## InPd14Mg in P4/mmm, no. 123, neutral interstitial B atom (B_i), 32-atom supercell
DFT (r2SCAN) results
DOS near EF (about ±0.4 eV): 0.956 states/eV per atom

## Mo6SbAs in Pm-3, no. 200
rSCAN results
DOS near EF (about ±0.4 eV): 0.658 states/eV per atom

## Cu2ZnGeS2Te2 in Fmm2, In substituting for Ge, 1 in 4
SG4 results
DOS near EF (about ±0.4 eV): 0.195 states/eV per atom

## D022 TaPd3 in I4/mmm
r2SCAN+SOC results
DOS near EF (about ±0.4 eV): 0.362 states/eV per atom

## VNb2C2 in P4/mbm, no. 127
hybrid DFT (HSE06) results
DOS near EF (about ±0.4 eV): 0.358 states/eV per atom
VRH shear modulus G: 160.1 GPa
polycrystalline Young's modulus (Hill): 408.0 GPa
C11: 509.3 GPa
C12: 198.9 GPa
C13: 195.6 GPa

## GeSi5C2 in P3m1, no. 156, S substitutional on C (S_C) (next to 4 Si), 1/8 substitution
hybrid DFT (HSE06) results
remark: doubtful: the cell, or its vacuum, may be too small for this result
DOS near EF (about ±0.4 eV): 0.071 states/eV per atom

## MoTa2HfC4 in I-4m2, no. 119, Sn substitutional on Ta (Sn_Ta) (site 1 of 2), x_Sn = 25%
r2SCAN+rVV10+SOC results
DOS near EF (about ±0.4 eV): 0.304 states/eV per atom

## awaruite (FeNi3), Pd substitutional on Ni (Pd_Ni), 1/24 substitution
DFT-PBEsol results
DOS near EF (about ±0.4 eV): 0.873 states/eV per atom
spin polarization near the Fermi level: -60.11 %
net spin magnetic moment per cell: 37.62 Bohr magnetons
largest atomic spin magnetic moment: 2.902 Bohr magnetons

## BiCa2O4 in I41/amd, no. 141
TASK results
DOS near EF (about ±0.4 eV): 0.353 states/eV per atom

## Cu6PtRh in P4/mmm, no. 123
DFT (r2SCAN) results
DOS near EF (about ±0.4 eV): 0.648 states/eV per atom

## Ta4Ti3SiC4 in P3m1, no. 156, neutral antisite Si on the C sublattice (Si_C) (site 2 of 4), 48-atom supercell
hybrid DFT (HSE06) results
DOS near EF (about ±0.4 eV): 0.383 states/eV per atom

## IrNi3Y2Ge4 in P-4m2, no. 115, neutral antisite Ge on the Ni sublattice (Ge_Ni) (4-fold site), 30-atom supercell
DFT (r2SCAN) results
DOS near EF (about ±0.4 eV): 0.417 states/eV per atom

## Rh3Cu in I4/mmm
HSE03 results
DOS near EF (about ±0.4 eV): 0.831 states/eV per atom

## AlZr3C in Cmcm, no. 63
optB88-vdW results
DOS near EF (about ±0.4 eV): 0.726 states/eV per atom

## Y4P3Se in I4/mmm, no. 139, neutral P vacancy defect (Vac_P) (site 1 of 2), 32-atom supercell
OFR2 results
DOS near EF (about ±0.4 eV): 0.265 states/eV per atom

## Au5InGe in P4/mmm, neutral B interstitial, 28-atom cell
HISS results
DOS near EF (about ±0.4 eV): 0.253 states/eV per atom